Simulation summary

Task: estimate the r2SCAN molecular dynamics result for the recoil ejection of N from the surface of clean Cu(110) + 8.4 N/nm² (individual trajectory of nitrogen recoiling perpendicularly outward from the very top of the slab, initial kinetic energy 6.308 eV, 4 N–Cu bonds to the surface, 0 K, 0.72 nm² cell).
Answer: normal kinetic energy of the N atom at 5.92 fs 5.33 eV, normal kinetic energy of the N atom at 12.81 fs 3.36 eV, normal kinetic energy of the N atom at 20.25 fs 1.81 eV, normal kinetic energy of the N atom at 32.56 fs 1.06 eV, normal kinetic energy of the N atom at 47.75 fs 0.77 eV and normal kinetic energy of the N atom at 64.55 fs 0.63 eV